First-principles data

formula  system  functional  remark  relative energy with respect to the ferroelectric Pca2_1 phase [meV per formula unit]
antipolar orthorhombic (Pbca) Hf0.5Zr0.5O2 with Al on 6.25% of the cation sites and H on 3.12% of the anion sites  stress-free, one quasi-random Hf15Zr15Al2O62H2 cell  r2SCAN+rVV10  not checked against measurements  -2.5
tetragonal (P42/nmc) ZrO2 with Mg on 3.12% of the cation sites, compensating vacancies on 1.56% of the O sites and uncompensated vacancies on 1.56% of the O sites  stress-free, one quasi-random Zr31MgO62 cell  r2SCAN meta-GGA  the same calculation in r2SCAN+rVV10 missed its lab check  16.5
tetragonal P42/nmc ZrO$_2$ co-doped with Sc on 3.12% of cation sites and H on 1.56% of anion sites  stress-free, one quasi-random Zr31ScO63H cell  DFT (PBEsol)  the same calculation in r2SCAN+rVV10 missed its lab check  25.9
non-polar Pbcn phase of HfO$_2$ with 3.12% of the cations replaced by Si and 3.12% by Ti  stress-free, one quasi-random Hf30SiTiO64 cell  DFT-LDA  not checked against measurements  83.1